Calculated properties

## the reaction Rh(cod)(Cp)* → Rh(cyclo[CCHCHCHCH])(cod)* + H* on Rh(111) precovered with 7.6 CO per nm², 1.57 nm² cell, cod: 1,5-cyclooctadiene
optB88-vdW//rev-vdW-DF2 results
remark: the same calculation in rev-vdW-DF2 missed its lab check on clean surfaces' barriers; any barrier to entering the layer is left out
energy of the transition state relative to the gas-phase reactant: -1.55 eV

## reaction Mo((CH3)3CN)2Cl2* → Mo(CH3C(CH2)(CH3)N)((CH3)3CN)Cl2* + H* on Mo(110) precovered with 5.7 CH3 per nm², simulation cell of 1.75 nm² in the surface plane
optB88-vdW//rev-vdW-DF2 results
remark: the same calculation in rev-vdW-DF2 missed its lab check on clean surfaces' barriers
energy of the transition state relative to the gas-phase reactant: -1.81 eV
energy of the transition state less that on the clean surface, both relative to the gas: 2.92 eV